Computed values

- GaAs (gallium arsenide), gold at an interstitial site (Au_i), total magnetization (μB): 1 for q = 0, 0 for q = -1, metastable minimum for q = -1: DD-r²SCAN (remark: one charge is never the lowest (negative U)) acceptor ionization energy (0/-) 1.10 eV, Ec − ε(0/-) 0.25 eV
- bare (0001) surface of θ-TaN ending in an Ta layer, ordered monolayer of the carboxylic acid C19H38O2 (R-COOH → RCOO* + ½ H2, R = octadecyl), 5.38 molecules/nm², 2 per cell: optB88-vdW on rev-vdW-DF2 geometries (remark: not checked against measurements; the uncoated surface has a lower, rebuilt form; a carboxylate has bent over, and binds through its carbon too) SAM formation energy per molecule vs the unfunctionalized surface and gas-phase precursor (negative if exothermic) -4.95 eV
- baddeleyite (zirconia), gallium at the zirconium position neighboring carbon at the oxygen position (Ga_Zr–C_O), charge 0, spin 1/2, on the O site with 3 Zr at a mean 2.09 Å, about C1 symmetry, nucleus: Zr with 7 O at 2.04 to 2.35 Å, 3.32 Å from the atom with the most spin: PBEsol on HSE06 geometries (remark: this charge is never the stable one) ⁹¹Zr quadrupole coupling constant CQ 33.3 MHz, Voronoi atomic spin population ρ 0.015 electrons
- ligand-exchange equilibrium [CrO2(OH)2] + C3H4O4 ⇌ [CrO2(C3H3O4)(OH)] + H2O in water, ligand, in any protonation state: malonate: ωB97M-V/C-PCM//B3LYP-D4 with no outer waters (remark: not checked against measurements, and ωB97M-V/SMD's mean absolute error on binding constants is 9.3 log units) log K value for the reaction at 25 °C -5.0
- single Sc-for-Ti substitution in the top atomic plane of the Si/Ti-terminated C54-TiSi2(131) slab, shortest axis a, longest axis c: BEEF-vdW on rescaled rev-vdW-DF2 geometries (remark: the same calculation in rev-vdW-DF2 missed its lab check on pure metals) substitution energy of Sc for Ti relative to bulk Sc and bulk Ti -0.43 eV, energy of segregation from the corresponding site 4.6 Å deep to this site (negative if favorable) -1.17 eV
- reaction TiCl4* + H* → TiCl3* + HCl* on Al-terminated γ-TiAl(110) precovered with 8.8 H per nm², simulation cell of 1.37 nm² in the surface plane: RPBE//rev-vdW-DF2 (remark: the barrier may be too high, as the path starts above the reactants' lowest state; the layer rearranges into a higher form than its reference, and a lower one may exist; only an estimate, as no saddle converged) activation energy Ea (reference: reactants adsorbed separately) 2.53 eV, change in transition-state energy from the clean surface, with both energies relative to the gas 0.54 eV
- the reaction SiH3N(CH3)2* → N(CH3)2* + SiH3* on Si-terminated HfSi(210) (axes b < c < a): rev-vdW-DF2 TS N···Si distance (bond cleavage) 2.40 angstrom, magnitude of the TS imaginary frequency with the slab atoms held fixed 161 cm^-1, q_Bader(ads) at the TS -0.84 e, ZPE(TS) − ZPE(reactant state) -0.06 eV
- step CH3OH* + O* → CH3O* + OH* on Mo(110) with a preadsorbed O coverage of 10.7 nm⁻², simulation cell of 1.12 nm² in the surface plane: RPBE//rev-vdW-DF2 (remark: not checked against measurements; the layer rearranges into a lower form than its reference; the layer has a lower arrangement that the search missed) reaction energy at infinite separation of the adsorbed species -0.48 eV
- a-InGaZnO4 dosed with 6.0 HCl per nm², starting from the bare surface, recoil ejection of H2O from the surface, COM kick to H2O along the outward normal, 1 O-Ga bond to slab, group's O at depth 1.87 Å from topmost atom, A_cell = 1.16 nm², T = 0 K: r²SCAN+rVV10 on r²SCAN geometries (remark: not checked against measurements; a learned potential made the glass) energy cost of removing a neutral H2O group with both fragment and surface held rigid 2.89 eV
- Ru(0001), with a quarter layer of O in hcp hollows (2×2), O atom (bonded to C and Hf; one of 2 alike) of intact adsorbed Hf(OtBu)4, coverage 0.57 per nm²: r²SCAN+rVV10 (remark: a bond of the surface opens) bond length d(O-C) 1.42 angstrom, bond length d(O-Hf) 1.93 angstrom, height along the surface normal, measured from the adsorbate-free slab's topmost heavy atom 2.6 angstrom
- 3C-SiC (F-43m), Sn on C's site, charge +3, 3 unpaired electrons, no free-carrier scattering, 1e20 defects/cm³: HSE06 (partly with r²SCAN force constants) + T-matrix and Boltzmann transport (remark: the same calculation in r2SCAN missed its lab check on dopants that give free carriers; leaves out scattering by the defect's spin or reorientation; from a small supercell, whose images affect the defect strongly) average phonon-defect scattering rate at 2 THz due to the mass difference only 1.2 ns⁻¹, average phonon-defect scattering rate at 3 THz due to the mass difference only 10 ns⁻¹, average phonon-defect scattering rate at 4 THz due to the mass difference only 79 ns⁻¹, average phonon-defect scattering rate at 6 THz due to the mass difference only 300 ns⁻¹, average phonon-defect scattering rate at 8 THz due to the mass difference only 83 ns⁻¹, average phonon-defect scattering rate at 12 THz due to the mass difference only 72 ns⁻¹
- interstitial C defect in the near-interface region of an Al2O3/4H-SiC(0001) stack, a-Al2O3/4H-SiC(0001) Si-face, interface 1, 1.1 Å into the a-Al2O3, q = +2: 1 Al + 2 O neighbours, q = -2: 3 Al + 1 O neighbours: HISS (remark: one site in one model; includes a wider rearrangement of the stack; its depth differs with its charge; the same calculation in HSE06 missed its lab check) effective U for charge state 0 1.16 eV